First-principles data

BEEF-vdW run on monoclinic CuGaO₄Sn₂ [C2/m, monoclinic], neutral V_O (next to 1 Cu, 2 Ga and 1 Sn), 32 atoms per supercell, pure elements as reference (remark: doubtful: it includes the strain energy of another functional's geometry) finished: formation energy E_f = 4.01 eV
TM run on Ca2Zn3 [Immm] (remark: doubtful: it includes the strain energy of another functional's geometry) finished: formation enthalpy = -0.19 eV per atom
PBEsol run on monoclinic Ga₃PdSn [P2₁/m, monoclinic] finished: bulk modulus B0 = 83 GPa
TM run on trigonal ordered Ba₀.₅Sr₀.₅AgZn [P3̄m1, trigonal], neutral V_Ag, cell size N_atoms = 24 finished: density of states within about 0.4 eV of the Fermi energy = 0.705 states/eV per atom
MACE-MPA-0 (machine-learned potential) run on monoclinic Al₈CuMoTa [Cm, monoclinic], neutral Cu_Al (next to 8 Al, 1 Mo and 3 Ta), 33 atoms per supercell, pure elements as reference finished: formation energy E_f = 0.44 eV
HSE06 run on tetragonal MgO₃Zr [I4/mcm, tetragonal] finished: mass density = 4.389 g cm⁻³, mean nearest-neighbour distance = 2.105 Å, cell parameter a = 5.576 Å, cell parameter along the c axis = 7.958 Å, mean interatomic distance between magnesium and its 12 nearest neighbouring atoms = 2.828 Å
SevenNet-l3i5 (machine-learned potential) run on orthorhombic Cl₉Nb₂S₄Tl₅ [Immm, orthorhombic], Sn_Tl (6-fold site), 1 of 10 replaced finished: substitutional energy = 0.31 eV
r²SCAN run on trigonal AlHfNiPd [P3̄m1, trigonal], (112̄0) surface, 10.4 Å thin film finished: specific surface energy = 2.04 J/m²
HSE06 run on orthorhombic SiSr₄Zn₃ [Pmm2, orthorhombic], neutral Hᵢ, 32 atoms per supercell, pure elements as reference (remark: doubtful: it includes the strain energy of another functional's geometry) finished: formation energy E_f = -0.55 eV
HSE06 run on trigonal Cl₂Fr₃H [P3̄m1, trigonal], Rb_Fr (next to 3 Cl and 3 H), 1 of 12 replaced finished: calculated max. energy gap near EF = 3.658 eV, calculated HOMO-LUMO gap = 3.658 eV
r²SCAN+rVV10 run on orthorhombic FeNiTi₄ [Cmmm, orthorhombic], (100) surface, 8.4 Å thin film finished: calculated Eg = 0.00 eV
PBEsol run on U2Co2Al [P4/mbm], (100) surface, 14.0 Å film finished: calculated Eg = 0.00 eV
r²SCAN run on h-BaO₃Ti, Se_O (site 1 of 2), 1 of 18 replaced finished: cell parameter a = 5.807 Å, cell parameter along the c axis = 14.33 Å, average bond length at the dopant site (2 nearest neighbors) = 2.627 Å, relative variation of the volume per atom = 5.595 %
HSE06 run on monoclinic PtSc₂Sn [P2₁/m, monoclinic], (010) surface, 4.4 Å thin film (remark: doubtful: it includes the strain energy of another functional's geometry) finished: specific surface energy = 1.33 J/m²
rMS-RPBEl run on cubic FeGaRhZr [F4̄3m, cubic] (remark: doubtful: the gap is so narrow that the bands may be crossed or inverted) finished: calculated Eg = 0.14 eV
r²SCAN run on LaRhPdIn2 [P4/nmm] finished: atomic volume = 22.5 Å³ per atom
HISS run on triclinic N₁₆NbO₈Si₁₅ [P1, triclinic] (remark: doubtful) finished: calculated max. energy gap near EF = 3.028 eV
PBEsol run on triclinic Bi₂HgSn₂ [P1̄, triclinic], (001) surface, 11.5 Å thin film finished: specific surface energy = 0.51 J/m²
HSE06 run on tetragonal AgCu₂Mg [I4̄m2, tetragonal] finished: calculated Eg = 0.00 eV
HSE06 run on tetragonal CoCu₂Zr [I4/mmm, tetragonal], (100) surface, 3.6 Å thin film finished: density of states within about 0.2 eV of the Fermi energy = 0.695 states/eV per atom
HSE06 run on alpha-Ga2O3 [R-3c], (11-20) surface, 7.5 Å film finished: electron affinity χ = 4.82 eV [experiment: Ga2O3 (C2/m): electron affinity = 4 eV]
PBEsol run on trigonal CGeSi₁₀ [P3m1, trigonal] finished: calculated HOMO-LUMO gap = 0.000 eV
r²SCAN run on Hf3SiO8 [Immm] finished: bulk modulus B0 = 240 GPa
r²SCAN+D3(BJ)-ATM run on tetragonal ordered Mg₀.₂Hg₀.₈S₀.₂Te₀.₈ [I4̄m2, tetragonal], (100) surface, 9.1 Å thin film finished: electron affinity χ = 4.45 eV
TASK run on tetragonal ordered MgIn₀.₈Ga₀.₂ [P4/mmm, tetragonal], Pb_In (site 2 of 2), 1 of 16 replaced (remark: doubtful) finished: density of states within about 0.4 eV of the Fermi energy = 0.299 states/eV per atom
HSE06 run on monoclinic Au₅Cu₄Ga₂ [C2/m, monoclinic], (001) surface, 9.6 Å thin film finished: vacuum work function = 4.64 eV
PBEsol run on orthorhombic CuHf₄Ir₃ [Pmm2, orthorhombic], neutral V_Ir (site 1 of 3), cell size N_atoms = 32 finished: density of states within about 0.4 eV of the Fermi energy = 0.659 states/eV per atom
PBEsol run on CoAu2CuSn4 [P3m1], (11-20) surface, 6.2 Å film finished: specific surface energy = 1.04 J/m²
vdW-DF-cx run on hexagonal Ba₃C₃N₃Rh [P6₃/m, hexagonal], (0001) surface, 8.6 Å thin film finished: vacuum work function = 1.11 eV
LDA run on hexagonal PdPt₂Zn₃Zr₃ [P6̄2m, hexagonal], (101̄0) surface, 18.6 Å thin film finished: vacuum work function = 3.82 eV
LDA run on monoclinic C₈Si₅Ta₃ [Pm, monoclinic] finished: density of states within about 0.4 eV of the Fermi energy = 0.333 states/eV per atom
HSE06 run on NbPtGe [Pnma], (010) surface, 9.8 Å film finished: vacuum work function = 4.53 eV